| compound | space group | case | functional | remark | result | measured |
|---|---|---|---|---|---|---|
| ZnSiS3 | R3c | - | RPBE | doubtful: it includes the strain energy of another functional's geometry | formation enthalpy -0.27 eV per atom | - |
| CoAgSi2 | Pmc21 | -2% biaxial strain in the (100) plane | LDA | - | N(E) within ~0.2 eV of EF 0.353 states/eV per atom | - |
| SnZnTe2 (tin zinc telluride) | - | nanosheet, +1.5% equibiaxial in-plane strain | PBE | doubtful | conduction band minimum below the vacuum level 4.64 eV | - |
| Ca2ZrTiO6 (calcium zirconium titanium oxide) | Amm2 | - | PBE | doubtful | unit-cell parameter c 9.260 Å | - |
| Ca2SbTaO6 | I4/m | - | PET-OMat-S (machine-learned potential) | - | volume per atom 13.9 Å^3/atom | - |
| intermetallic MoFeSn | P63/mmc | - | PBE | - | magnetic moment per atom 0.00 μB/atom | - |
| intermetallic NiCuZn2 | Pmmm | (010) in-plane biaxial strain of -1.2% | PBE | - | unit-cell parameter a 2.666 Å; unit-cell edge length b 3.498 Å; unit-cell parameter c 5.369 Å; ρ 8.392 g/cm³; mean distance to the closest neighbouring atom 2.566 Å; shortest Cu–neighbor distance in the first coordination shell 2.597 Å | - |
| Al3B5N8 | Amm2 | - | PBEsol+D3(BJ) | - | volume per atom 10.2 Å^3/atom | - |
| Al3P2As | P3m1 | - | LDA | - | lowest optical phonon frequency at Γ (imaginary shown as negative) 75.96 cm-1; ε∞ (isotropic average) 8.671 | - |
| MgSnZn2O4 | Cm | - | LDA | - | volume per atom 12.0 Å^3/atom | - |
| BaTiO3 | Amm2 | - | LDA | - | theoretical VBM–CBM gap 2.29 eV | BaTiO3 (P4mm): band gap = 3.05 eV (approximate value) |
| Li2CuSb (lithium copper antimonide) | F-43m | (001) in-plane biaxial strain of -1% | revPBE | - | elastic strain energy 0.659 meV per atom; average in-plane normal stress (+ tensile, − compressive) -0.603 GPa | - |